Computed values

TPSS predicts that Ti2MoWSi8 (C222) (remark: doubtful: it includes the strain energy of another functional's geometry) has a formation energy of -0.53 eV/atom.
LAK predicts that Ba2ZrTaO6 (P4/mmm) (remark: doubtful: it includes the strain energy of another functional's geometry) has a formation energy of -3.42 eV/atom.
PBEsol predicts that CuAlCr2Te6 (R3) has a formation energy of -0.13 eV/atom.
revPBE gives In2SbP (P-4m2) a formation energy of -0.15 eV/atom.
PBEsol predicts that In6P3As2Sb (P1) (remark: doubtful: it relaxed to a cell whose proportions differ from the given one's by over 8%) has a formation energy of -0.16 eV/atom.
PBEsol predicts that tetragonal potassium chlorostannate has a formation energy of -1.54 eV/atom. As measured, K2SnCl6 (Fm-3m) has a formation enthalpy of -1518 kJ/mol, or -1.748 eV/atom (single crystal, 298 K).
r2SCAN predicts that InSn (Pm-3m) has a formation energy of 0.14 eV/atom.
r²SCAN+rVV10 gives Sn2Sb2O5 (P-3m1) a formation energy of -0.84 eV/atom.